Calculated properties

1. In2Al2NP3 [Pmm2], neutral missing Al atom (VAl), 32-atom simulation cell: r2SCAN+rVV10 (remark: doubtful: the moment doesn't fit the electron count, so bands are partly filled on this k-mesh) net spin moment of the cell 2.554 μB, largest spin moment on one atom 0.382 μB
2. double perovskite Ca2FeOsO6 [P21/c], Ta substituting for Os, 1 in 4: TM (remark: doubtful) net spin moment of the cell 3 μB, largest spin moment on one atom 3.812 μB
3. Ni2SiO4 [Fd-3m], Ga substituting for Ni, 1 in 16: DFT (r2SCAN) net spin moment of the cell 29 μB, largest spin moment on one atom 1.654 μB
4. dilithium metasilicate (Li2SiO3) [Cmc21], B at the Si position (BSi), 1 of 6 replaced: DFT (r2SCAN) net spin moment of the cell 1 μB, largest spin moment on one atom 0.408 μB